Computed values

| formula | symmetry | system | method | remark | adsorption energy per N atom relative to ½ N2 (negative = bound, no ZPE) [eV] |
|---|---|---|---|---|---|
| TiN | #225 | isolated 1.06 nm thick (100) slab, 5 atomic layers, with 5.6 N atoms/nm² adsorbed in an ordered layer on the top face | DFT (r2SCAN) | not checked against measurements; the adsorbed layer is unstable against desorbing as molecules | 1.17 |